Simulation summary

compound  case  theory  remark  result
a free-standing (110) film of 8 cation layers cut from monoclinic (P21/c) ZrO2  with 4 H2O taken up on each face per 39 Å² cell  LDA on r²SCAN+rVV10 geometries  not checked against measurements  excess energy over the bulk monoclinic (P21/c) polymorph and free H2O molecules at 0 K -331.7 meV per cation
t-Hf0.5Zr0.5O2 (112) slab in vacuum (P42/nmc, 8 cation layers)  indexed on a 3.6 × 3.6 × 5.2 Å cell, Hf and Zr in alternate planes, with 1 H2O taken up on each face per 37 Å² cell  LDA on r²SCAN+rVV10 geometries  not checked against measurements; it may have no barrier to the lower form; only metastable  excess energy over the bulk monoclinic (P21/c) polymorph and free H2O molecules at 0 K 297.7 meV per cation
t-HfO2 (101) slab in vacuum (P42/nmc, 5 cation layers)  indexed on a 3.6 × 3.6 × 5.2 Å cell, with 6 H2O taken up on each face per 45 Å² cell  PBEsol on r²SCAN+rVV10 geometries  not checked against measurements  excess energy over the bulk monoclinic (P21/c) polymorph and free H2O molecules at 0 K -121.6 meV per cation; energy of the parent bulk crystal relative to the bulk monoclinic (P21/c) phase 134.8 meV per cation